Computed values

r2SCAN+rVV10 predicts that the Ca_{Lu} defect in LuCuIn [P31m] (1/9 substitution) (remark: doubtful: it includes the strain energy of another functional's geometry) has a substitution energy of 0.54 eV.

optB86b-vdW+U gives Lu substituting for V (5-fold site) in V2O5 [P-1] (1 in 8) (remark: doubtful: the moment doesn't fit the electron count, so bands are partly filled on this k-mesh) a net spin moment of the cell of 1.804 μB and a largest spin moment on one atom of 0.820 μB.

r²SCAN predicts that the HfPd₄Zn₅(110) surface [P4/mmm] (slab thickness = 4.4 Å) has a work function of 4.46 eV.

r2SCAN+SOC gives the Tl_{Ge} defect in PdGeS [Pca2₁] (1/8 substitution) a calculated gap between filled and empty levels of 0.000 eV.